AlTiPt6 (P4/mmm) / PET-MAD-S 1.6 (machine-learned potential) / lowest optical phonon at the zone centre (negative if imaginary): 73.52 cm⁻¹